Computed values

Crystal & Space group & Case & Theory & Remark & Result \\
\hline
Pd$_3$PtNb$_2$ & Pmm2, no. 25 & (100) biaxial strain, ε = -0.75% & r2SCAN-L & - & computed band gap E$_g$ 0.00 eV \\
Al$_6$MnCa & P4/mmm, no. 123 & - & r2SCAN & doubtful & spin polarization near the Fermi level -15.30 %; orbital magnetic moment μ$_L$ of the most magnetic species 0.007 μB \\